First-principles data

| Crystal | Space group | System | Method | Result |
|---|---|---|---|---|
| half-Heusler HfRhSb | F-43m | temperature: 300, mass of: Hf, mass: 232.0 | Boltzmann equation in r²SCAN, with Hf's mass set to 232 | coherence fraction κ_C/(κ_P + κ_C) at 300 K from r2SCAN BTE calculations with one element's mass modified 0.30 %; Γ_4ph/Γ_total of heat-carrying phonons at 300 K (r2SCAN, BTE, mass of one element changed) 2.7 %; mean free path above which phonons carry half of the heat at 300 K (Boltzmann transport equation, r²SCAN, altered mass for one element) 58.1 nm; κ_L along a at 300 K (BTE, r2SCAN, one element's mass modified) 15.20 W m⁻¹ K⁻¹; phonon thermal conductivity along the b axis at T = 300 K from r²SCAN Boltzmann transport calculations with the mass of one atomic species modified 15.20 W m⁻¹ K⁻¹; c-axis lattice thermal conductivity at 300 K from the Boltzmann transport equation in r2SCAN with the atomic mass of one element altered 15.20 W m⁻¹ K⁻¹ |
| TaNbO5 | Pnma | - | r2SCAN | density 4.70 g/cc; ΔE vs. competing phases 89 meV atom⁻¹; cohesion energy 6.99 eV/atom |